{"compound": "gas-phase dissociative electron attachment e⁻ + SnMe(OMe)3 → SnMe(OMe)2⁻ + OCH3", "method": "B2GP-PLYP-D3(BJ)//ωB97X-D3(BJ)", "remark": "not checked against measurements", "thermochemical threshold at 0 K [eV]": 0.89}
{"compound": "gas-phase ion-pair formation e⁻ + MoCp2Me → MoCpMe⁺ + Cp⁻ + e⁻", "method": "B2GP-PLYP-D3(BJ)//ωB97X-D3(BJ)", "remark": "not checked against measurements", "thermochemical threshold at 0 K [eV]": 8.79}
{"compound": "gas-phase dissociative electron attachment e⁻ + AsMe2(iPr) → AsMe(iPr) + CH3⁻", "method": "CCSD(T)//ωB97X-D3(BJ)", "remark": "not checked against measurements", "thermochemical threshold at 0 K [eV]": 2.73}
{"compound": "electron-impact fragmentation of MoF2(OH) gas into the cation MoF(OH)⁺ and the atomic anion F⁻", "method": "PBE0-D3(BJ)//ωB97X-D3(BJ)", "remark": "not checked against measurements", "thermochemical threshold at 0 K [eV]": 10.07}